First-principles data

When the reaction Ge2H6(g) + H* → GeH3* + GeH4(g) (exchange with a surface group; the molecule's Ge atom gives one of its own H atoms to the leaving group, and takes the surface's) at a surface Ge atom on H-terminated Ge(111) (1.25 nm² supercell) is calculated with transition-state theory on ωB97M-V//r²SCAN+rVV10 (remark: not checked against measurements), the log10 r (r in s⁻¹ per free site), from the gas phase at 1 Torr and 300 °C is -9.2, the log10 r (r in s⁻¹ per free site), from the gas phase at 1 Torr and 400 °C is -7.3, the log10 r (r in s⁻¹ per free site), from the gas phase at 1 Torr and 500 °C is -5.9, the log10 k (s⁻¹) for barrier crossing from the adsorbed state, 300 °C is -0.9, the log10 k (s⁻¹) for barrier crossing from the adsorbed state, 400 °C is 1.2 and the log10 k (s⁻¹) for barrier crossing from the adsorbed state, 500 °C is 2.8.
When the reaction O-Ru(C5H5)* + O3 → O-Ru(C5H5O3)* (oxidant's insertion; following O-H* + RuCp2 → O-Ru(C5H5)* + CpH; the grafted Ru is bonded to one O and one OH of the surface) on α-cristobalite SiO2(101) with 4.9 single silanols per nm² (1.63 nm² cell) is calculated with transition-state theory on RPBE//r²SCAN+rVV10 (remark: not checked against measurements; a barrierless path may exist; a spin crossing wasn't calculated; its electronic state is in doubt; one determinant describes ozone poorly), the log10 r (r in s⁻¹ per free site), from the gas phase at 1 Torr and 200 °C is -3.2, the log10 r (r in s⁻¹ per free site), from the gas phase at 1 Torr and 300 °C is -2.2 and the log10 r (r in s⁻¹ per free site), from the gas phase at 1 Torr and 400 °C is -1.6.
We ran transition-state theory on r²SCAN+rVV10 on the etch step (*Si)(*SiH)2Si• + BCl3(g) → (*Si)(*SiH)2SiCl + BCl2(g) (the dangling bond taking Cl from BCl3) on Si(110) with a monolayer of H (one on each outermost Si atom) (cell area 1.25 nm²) (remark: this method missed its lab check on barriers; semilocal DFT tends to lower or remove radicals' barriers; the products lie above the transition state) and found that its log₁₀ of the barrier-crossing rate (s⁻¹ per free site) from the gas phase at 25 °C and 1 Torr is -9.4, its log₁₀ of the barrier-crossing rate (s⁻¹ per free site) from the gas phase at 250 °C and 1 Torr is -4.4, its log₁₀ of the barrier-crossing rate (s⁻¹ per free site) from the gas phase at 600 °C and 1 Torr is -1.5, its log₁₀ of the surface reaction rate constant k (s⁻¹) from the adsorbed state at 25 °C is -2.9, its log₁₀ of the surface reaction rate constant k (s⁻¹) from the adsorbed state at 250 °C is 3.8 and its log₁₀ of the surface reaction rate constant k (s⁻¹) from the adsorbed state at 600 °C is 7.3.
We ran transition-state theory on r²SCAN+rVV10 on the reaction O-H* + InMe3 → O-InMe2* + CH4 (first ligand exchange) on β-Si3N4(0001) functionalized with 6.0 OH and 6.0 NH per square nanometer (cell area 1.50 nm²) (remark: this method missed its lab check on barriers) and found that its log10 of the barrier-crossing rate in s⁻¹ per vacant site from the gas phase at 100 °C and 1 Torr is 4.2, its log10 of the barrier-crossing rate in s⁻¹ per vacant site from the gas phase at 200 °C and 1 Torr is 3.6, its log10 of the barrier-crossing rate in s⁻¹ per vacant site from the gas phase at 300 °C and 1 Torr is 3.2, its log10 of the barrier-crossing rate in s⁻¹ per vacant site from the gas phase at 400 °C and 1 Torr is 2.9, its log10 k for the surface reaction of the adsorbed reactant (k in s⁻¹, 100 °C) is 6.6 and its log10 k for the surface reaction of the adsorbed reactant (k in s⁻¹, 200 °C) is 8.1.